PBEsol predicts that NaGeAs (space group R3m) (remark: doubtful) has a static dielectric constant of 16.6.